Calculated properties

Calculations on Sr2CoIrO6 (space group P-1) with r2SCAN+U yield a net spin moment of 0.00 Bohr magnetons per atom.
Calculations on monoclinic KCoPO4·H2O (space group Pc) with r2SCAN+U yield a net spin moment of 0.00 Bohr magnetons per atom.
Calculations on monoclinic CuCo(PO4)2 (space group P21/m) with r2SCAN+U yield a net spin moment of 0.00 Bohr magnetons per atom.
Calculations on tetragonal PtCrSbO6 (space group P42nm) with r2SCAN+U yield a net spin moment of 0.00 Bohr magnetons per atom.
With r2SCAN+U, we obtain for trigonal Ga4V2O9 (space group P-3c1) a net spin moment of 0.00 Bohr magnetons per atom.
With r2SCAN, we obtain for Ca3CuRhO6 (space group C2/c) a net spin moment of 0.00 Bohr magnetons per atom.
Calculations on Ni2PdO4 (space group Cmmm) with r2SCAN+U yield a net spin moment of 0.00 Bohr magnetons per atom.
With r2SCAN+U, we obtain for thortveitite-type dimanganese diphosphate a net spin moment of 0.00 Bohr magnetons per atom.
Calculations on SrRu3O12 (space group R3c) with r2SCAN yield a net spin moment of 0.12 Bohr magnetons per atom.
Calculations on orthorhombic ScUS3 (space group Cmcm) with r2SCAN yield a net spin moment of 0.00 Bohr magnetons per atom.
Calculations on monoclinic copper(II) diselenite (space group C2/c) with r2SCAN+rVV10 yield a net spin moment of 0.00 Bohr magnetons per atom.
Calculations on monoclinic MnSbS2Br (space group C2/m) with r2SCAN+rVV10 yield a net spin moment of 0.00 Bohr magnetons per atom.
Calculations on orthorhombic Zn2CrN3 (space group Cmc21) with r2SCAN yield a net spin moment of 0.17 Bohr magnetons per atom.
With r2SCAN, we obtain for rhombohedral Ba3Yb4O9 (space group R3) a net spin moment of 0.25 Bohr magnetons per atom.
Calculations on monoclinic RbCr3S5 (space group C2/m) with r2SCAN yield a net spin moment of 0.00 Bohr magnetons per atom.
With r2SCAN+U, we obtain for orthorhombic Ni4Nb2O9 (space group Pbcn) a net spin moment of 0.00 Bohr magnetons per atom.
With r2SCAN, we obtain for rhombohedral Cs2Cu3IrF12 (space group R-3m) a net spin moment of 0.11 Bohr magnetons per atom.
Calculations on BaGdO3 (space group R-3c) with r2SCAN yield a net spin moment of 1.20 Bohr magnetons per atom.
Calculations on double perovskite Sr2InOsO6 with r2SCAN yield a net spin moment of 0.00 Bohr magnetons per atom.
With r2SCAN+U, we obtain for cubic Ba2FeRuO6 (space group Fm-3m) a net spin moment of 0.00 Bohr magnetons per atom.
Calculations on trigonal AgNiGaF6 (space group P-31c) with r2SCAN+U yield a net spin moment of 0.22 Bohr magnetons per atom.
Calculations on Ti8O13 (space group R-3) with r2SCAN+U yield a net spin moment of 0.00 Bohr magnetons per atom.
Calculations on LiFeGe2O6 (space group C2/c) with r2SCAN+U yield a net spin moment of 0.00 Bohr magnetons per atom.
Calculations on Sr6Ti3MoO14 (space group Pmm2) with r2SCAN+U yield a net spin moment of 0.00 Bohr magnetons per atom.